Simulation summary

compound; space group; system; theory; Bader charge of Br [e]; Bader volume of Br [Å³]
Cu; #225; interstitial Br atom, lowest-energy site, Br coordinated by 6 Cu, host Cu pushed off lattice sites; r²SCAN; -0.46; 15.9